First-principles data

Within PET-OMAD-S+D3(BJ) (machine-learned potential), ordered Si0.5Ge2.5N4 [Pm] (-1% biaxial strain parallel to (010)) is found to have a ΔE vs. the undeformed cell of 3.127 meV per atom and a ⟨σ_∥⟩ (tension positive) of -4.258 GPa.

Within LDA, TiWZn6 [P4/mmm] (+3% biaxial strain in the (001) plane, other dimensions held) (remark: doubtful) is found to have a ΔE vs. the undeformed cell of 23.37 meV per atom.

Within SevenNet-l3i5 (machine-learned potential), Ta2NbSi6 [C222] (-1% biaxial strain parallel to (001)) is found to have a ΔE vs. the undeformed cell of 2.845 meV per atom and a ⟨σ_∥⟩ (tension positive) of -3.155 GPa.

Within Stillinger-Weber (force field), Zn3STe2 [Cm] (-1.5% biaxial strain parallel to (010)) is found to have a ΔE vs. the undeformed cell of 4.998 meV per atom and a ⟨σ_∥⟩ (tension positive) of -2.138 GPa.

Within PBE, phenacite-type Ge3N4 (-1.5% uniaxial deformation along [0001]) is found to have a ΔE vs. the undeformed cell of 3.368 meV per atom and a uniaxial tensile stress (negative in compression) of -5.423 GPa.

SnGe3Si2N8 [Pm] (+4.5% shear strain between [010] and [001]) was studied in PET-OMAD-S (machine-learned potential), where its ΔE vs. the undeformed cell equals 3.770 meV per atom and its τ_shear equals 2.255 GPa.

Within LDA, AuCuSn2 [P-3m1] (+3% uniaxial deformation along [0001]) (remark: doubtful) is found to have a ΔE vs. the undeformed cell of 7.485 meV per atom.

Within LDA, TiSiO4 [P-6m2] (+1% uniaxial deformation along [1-100]) is found to have a ΔE vs. the undeformed cell of 0.509 meV per atom and a uniaxial tensile stress (negative in compression) of 0.795 GPa.

ScCu2InS4 [I-4] (+0.75% biaxial strain in the (100) plane) was studied in PBEsol, where its ΔE vs. the undeformed cell equals 0.351 meV per atom and its ⟨σ_∥⟩ (tension positive) equals 0.422 GPa.

Within PBE, La2PbSnO6 [R-3] (+1.2% uniaxial deformation along [11-20]) is found to have a ΔE vs. the undeformed cell of 0.853 meV per atom and a uniaxial tensile stress (negative in compression) of 1.508 GPa.

3R-AgInO2 (+1% biaxial strain parallel to (0001)) was studied in PET-MAD-S 1.6 (machine-learned potential), where its ΔE vs. the undeformed cell equals 1.776 meV per atom and its ⟨σ_∥⟩ (tension positive) equals 1.892 GPa.

Within PET-OMat-S (machine-learned potential), Pr2CuO4 [I4/mmm] (+2.4% shear strain between [100] and [001]) is found to have a ΔE vs. the undeformed cell of 0.894 meV per atom and a τ_shear of 0.831 GPa.

Within vdW-DF, Li2RhAl [F-43m] (+3.6% uniaxial deformation along [110]) (remark: doubtful) is found to have a ΔE vs. the undeformed cell of 5.797 meV per atom.

InGaZnO4 [R3m] (+0.75% biaxial strain parallel to (0001)) was studied in PBE, where its ΔE vs. the undeformed cell equals 1.025 meV per atom and its ⟨σ_∥⟩ (tension positive) equals 1.790 GPa.

GaAl2P3 [P3m1] (-1.5% biaxial strain parallel to (11-20)) was studied in PET-OMAD-S (machine-learned potential), where its ΔE vs. the undeformed cell equals 4.693 meV per atom and its ⟨σ_∥⟩ (tension positive) equals -2.483 GPa.

Within r2SCAN, ordered Sn0.125Si0.375Ge0.5 [Cm] (-0.75% biaxial strain parallel to (100)) is found to have a ΔE vs. the undeformed cell of 1.571 meV per atom and a ⟨σ_∥⟩ (tension positive) of -1.460 GPa.

Hf4C3N [Cmmm] (+1.5% uniaxial deformation along [100]) was studied in PET-OMAD-S (machine-learned potential), where its ΔE vs. the undeformed cell equals 3.135 meV per atom and its uniaxial tensile stress (negative in compression) equals 5.554 GPa.

ordered SrHf0.5Ti0.5O3 [Amm2] (+1.2% uniaxial deformation along [100]) was studied in r2SCAN, where its ΔE vs. the undeformed cell equals 1.570 meV per atom and its uniaxial tensile stress (negative in compression) equals 3.334 GPa.

ordered In0.5Ga0.25Al0.25As0.75P0.25 [Cm] (+1.2% biaxial strain parallel to (001)) was studied in PET-OMat-S (machine-learned potential), where its ΔE vs. the undeformed cell equals 2.396 meV per atom and its ⟨σ_∥⟩ (tension positive) equals 1.221 GPa.

Within PET-OMat-S+D3(BJ) (machine-learned potential), ordered Ga0.625Al0.375As0.25Sb0.75 [Pm] (+2.4% strain along the [010] axis, no transverse cell relaxation) is found to have a ΔE vs. the undeformed cell of 4.552 meV per atom and a uniaxial tensile stress (negative in compression) of 2.162 GPa.

Within PET-OMat-S (machine-learned potential), InGa2P3 [I-4m2] (+0.75% biaxial strain parallel to (110)) is found to have a ΔE vs. the undeformed cell of 0.913 meV per atom and a ⟨σ_∥⟩ (tension positive) of 0.834 GPa.

Within PBE, ordered Sn0.25Si0.75O2 [Immm] (-3% biaxial strain parallel to (010)) is found to have a ΔE vs. the undeformed cell of 33.90 meV per atom and a ⟨σ_∥⟩ (tension positive) of -20.91 GPa.

ordered AlP0.5As0.5 [R3m] (-1.2% biaxial strain parallel to (0001)) was studied in PBE, where its ΔE vs. the undeformed cell equals 3.443 meV per atom and its ⟨σ_∥⟩ (tension positive) equals -2.101 GPa.

Within PET-OMAD-S (machine-learned potential), TiNbRu4Al2 [P4/mmm] (-2% biaxial strain parallel to (001)) is found to have a ΔE vs. the undeformed cell of 15.00 meV per atom and a ⟨σ_∥⟩ (tension positive) of -8.818 GPa.